r2SCAN+rVV10 predicts that the band of the torsion of OH bonded to Si (mixed with the Si-O stretch of OH bonded to Hf and Si; one mode per cell) at the reacting site after the step O-Hf(OMe)3* → O-HfH(OMe)2* + H2C=O (earlier: Hf(OMe)4 monomer binds at O-H and loses OMe as MeOH) on hydroxylated α-cristobalite SiO2(101) (single silanols, 4.9 OH/nm²) (supercell cross-section 1.6 nm²) (remark: not checked against measurements; the product may have lower forms) has an absolute IR intensity A per cell (E-field perpendicular to the surface) of 0.9 km/mol. PBEsol predicts that the band of the antisymmetric N-H stretch of NH2 bonded to Hf and Si (one mode per cell) at the reacting site after the step N-Hf(NH2)(NMe2)2* + NH3 → N-Hf(NH2)2(NMe2)* + HNMe2 (earlier: Hf(NMe2)4 binds at N-H and loses NMe2 as HNMe2, then NH3 replaces the grafted group's NMe2 with NH2, releasing HNMe2) on β-Si3N4(0001) with NH2 and NH coverages of 6.0 and 6.0 nm⁻² (supercell cross-section 1.5 nm²) (remark: not checked against measurements; another conformer than in r2SCAN+rVV10; the product may have lower forms; rough, from few k-points) has an infrared intensity per cell, sum of the two in-plane polarizations of 26 km/mol.